Computed values

La2Fe2O7(331) in Fd-3m, no. 227, 2 O termination above 2 O and La3FeO2 by r²SCAN => vacuum work function 4.69 eV
Bi3Ga5O12 in Ia-3d, Ga on Bi's site, in the growth that favours it most by r²SCAN with HSE06 band edges (remark: further charges may be stable) => formation energy E_f of the defect with charge 0 for a Fermi level at the top of the valence band 1.78 eV, formation energy E_f of the defect with charge -1 for a Fermi level at the top of the valence band 5.25 eV, formation energy E_f of the defect with charge -2 for a Fermi level at the top of the valence band 8.22 eV
ZnSiAsP in I212121, interstitial H by HSE => (+/−) level relative to the valence band maximum 1.13 eV, (+/−) level's depth below the conduction band minimum 0.69 eV
wurtzite GaN, Si(Ga)-Ca(Ga) by r²SCAN => (+/0) level relative to the valence band maximum -0.13 eV
NaBeInF4 in P21/m, no. 11 by r²SCAN+rVV10 => area-normalized exfoliation energy 14.3 meV Å⁻², energy cost per atom of exfoliating a layer 27 meV per atom, ionization potential of the 2D sheet 6.37 eV, monolayer EA 1.86 eV
Ba5V3O12F apatite, v(F) by r²SCAN with HSE06 band edges => unpaired-electron count n_unp at a net charge of +1 0.00, unpaired-electron count n_unp at a net charge of 0 1, unpaired-electron count n_unp at a net charge of -1 2
HfxY1−xIrGe (x = 0.25) in Pnma, no. 62, random solid solution by r²SCAN => volume 18.1 Å³ per atom
Ag5(PO4)Se in P4/nmm, (101) surface, ending in 2 O over O by r²SCAN => surface relaxation Δz of the outer O atoms (relative to the slab center, outward positive) -0.06 Å
MnFeAl2(010) in Pmmm, no. 47, 2 Al termination above MnFe by r²SCAN => vacuum work function 3.62 eV
Ca2SiO3(OH)2(001) in Pbca, no. 61, half a plane of O termination above H, O, Si, Ca, 2 O and H by r²SCAN => surface relaxation Δz of the outer O atoms (relative to the slab center, outward positive) -1.45 Å
Sc4SbTe3(001) in I4/mmm, no. 139, Sc2SbTe termination above Sc by r²SCAN+rVV10 => vacuum work function 3.59 eV
TlIn3S5(010) in C2/m, no. 12, TlIn3S5 termination above TlIn3S5, from the bulk band edges by r²SCAN => ionisation energy 6.38 eV